{"formula": "monoclinic HfO2", "sg": "P21/c, #14", "case": "tungsten incorporated on the hafnium sublattice (W_Hf), N↑ − N↓ equivalent to 0 μB at q = +2 and 1 μB at q = +1", "xc": "HISS", "remark": "such values missed their lab check", "relaxation energy (charge +2, from the geometry of charge +1) [eV]": 0.98, "Huang Rhys factor (charge +2, from the geometry of charge +1)": 18, "effective phonon energy (charge +2, along the +2/+1 configuration coordinate) [meV]": 49, "relaxation energy (charge +1, from the geometry of charge +2) [eV]": 1.02, "Huang Rhys factor (charge +1, from the geometry of charge +2)": 19, "effective phonon energy (charge +1, along the +2/+1 configuration coordinate) [meV]": 49}
{"formula": "β-Si3N4", "sg": "P63/m", "case": "Rh on Si's site, net spin 0 μB at charge +1 and 1 μB at charge 0", "xc": "DD-r2SCAN", "remark": "such values missed their lab check", "relaxation energy (charge +1, from the geometry of charge 0) [eV]": 0.71, "Huang Rhys factor (charge +1, from the geometry of charge 0)": 13, "effective phonon energy (charge +1, along the +1/0 configuration coordinate) [meV]": 42, "relaxation energy (charge 0, from the geometry of charge +1) [eV]": 0.76, "Huang Rhys factor (charge 0, from the geometry of charge +1)": 14, "effective phonon energy (charge 0, along the +1/0 configuration coordinate) [meV]": 45}